* CoNiBe$_{6}$ (space group Fm$\bar{3}$m, #225): r2SCAN largest local moment 1.00 μ_B, magnetisation μ$_{0M}$ 0.15 T, magnitude of the spin polarization at the Fermi level 20 %, E(lowest non-FM order) − E(FM) 18 meV per magnetic atom
* Mn4Ni3As4 (space group P-43m): r2SCAN density 6.84 g/cm³, E$_{compound}$ − E$_{competing}$ phases -11 meV atom⁻¹, cohesive energy (E$_{coh}$) 3.92 eV atom⁻¹, DOS at the Fermi level 0.32 per eV per atom
* YMgAu$_{2}$ (331) (space group Fm$\bar{3}$m, #225): r2SCAN workfunction 3.57 eV
* CdBeSi$_{2}$N$_{4}$ (space group Pmn2$_{1}$, #31): r2SCAN+rVV10 formation energy per atom -1.00 eV atom⁻¹
* YTc$_{3}$Si (space group P4/nmm, #129): r2SCAN+rVV10 net spin moment 0.00 μ_B/atom
* RbBaAsSe4 (space group Pnma): HSE06 calculated minimum direct band gap 1.90 eV
* BiRhSe (space group Pbca), temperature: 300: derived from AMSET without the carriers' screening of phonons (r2SCAN's bands fitted to HSE06's, with spin-orbit coupling), and from the phonons' Boltzmann equation (r2SCAN+rVV10) n-type zT_max at 600 K with κ$_{lat}$ extrapolated from 300 K 0.58
* SrCuO$_{2}$ (space group Cmcm, #63): r2SCAN+U mean atomic volume 14.3 Å³/atom
* Tl$_{2}$RuO$_{4}$ (space group Pnma, #62): HSE06 calculated bandgap 2.04 eV
* Nb5PS4 (space group P-6m2), spin-orbit: if heavy: phonons alone in r2SCAN, at 300 K r2SCAN electron-phonon resistivity at 300 K, SOC-corrected where applicable 21.23 μΩ-cm, conduction-electron mean free path at 300 K calculated with r2SCAN plus any correction for spin-orbit interaction 5.3 nm
* ZnRh2Te4 (space group Fd-3m): HSE06 calculated bandgap 0.46 eV
* SrZn$_{2}$TiTaN$_{5}$ (space group Cc, #9): HSE06 ε$_{∞}$ 5.38, frequency of the lowest Γ-point optical mode 73 1/cm, highest phonon frequency at Γ with the non-analytical term correction 887 1/cm
* Pt$_{3}$Te$_{26}$ (space group C2/m, #12), wavelength: 633, thickness: 10: r2SCAN b* -1, C* 1, solar absorptance α$_{s}$ (flat surface) 42 %, visible light transmittance of a film 10 nm thick 22 %, hyperbolic bandwidth 0.00 eV, difference in %R between polarizations (λ = 633 nm) 36 points
* Al$_{2}$SiSe (space group I$\bar{4}$2d, #122), temperature: 300: Boltzmann equation in the hybrid HSE06 average lattice thermal conductivity at 300 K from the Boltzmann transport equation (HSE06) 17.75 W/(m K), κ$_{L}$ along the lowest-κ direction at 300 K (HSE06, BTE) 17.16 W/(m K), max/min LTC anisotropy at 300 K (DFT-HSE06 + BTE) 1.05, mode-averaged relative phonon linewidth ⟨Γ/ω⟩ (HSE06 + BTE, 300 K) 0.80 %
* NaAc3GeTe3 (space group Pm-3m): Boltzmann transport with scattering in proportion to the density of states (r2SCAN's bands fitted to HSE06's, with spin-orbit coupling) undoped Seebeck coefficient at 300 K (scattering rate proportional to the DOS) -2 μV K⁻¹, Seebeck coefficient α with DOS-proportional scattering at an n-type carrier density of 10²⁰ cm⁻³ and 300 K -11 μV K⁻¹, Seebeck coefficient at 300 K and a hole concentration of 10²⁰ cm⁻³ (scattering rate proportional to the DOS) 17 μV K⁻¹
* LiAg$_{3}$Te (space group P4/nmm, #129): r2SCAN+rVV10 calculated bandgap 0.00 eV